GFN1-xTB (tight binding) run on Ni2CoIrSi4 in Pm, no. 6, +2.4% equibiaxial strain in (001), other strain components zero (remark: doubtful: it relaxed to a cell whose proportions differ from the given one's by over 8%) finished: ΔE vs. the undeformed cell = 13.87 meV per atom, average in-plane stress (σ_xx + σ_yy)/2 (tensile > 0) = 5.987 GPa
DFT (PBEsol) run on ordered Mo0.25W0.75Se2, nanosheet, biaxially strained in plane by +1% finished: ΔE vs. the undeformed cell = 2.675 meV per atom, average in-plane stress (tensile positive) = 1.436 N/m
DFT (PBEsol) run on Zn5Ga in P-6m2, -1.5% uniaxial strain along [1-100] (remark: doubtful) finished: ΔE vs. the undeformed cell = 0.671 meV per atom
DFT (PBEsol) run on K2PdCl4 in P4/mmm, +0.75% biaxial strain in the (001) plane finished: ΔE vs. the undeformed cell = 0.188 meV per atom, average in-plane stress (σ_xx + σ_yy)/2 (tensile > 0) = 0.217 GPa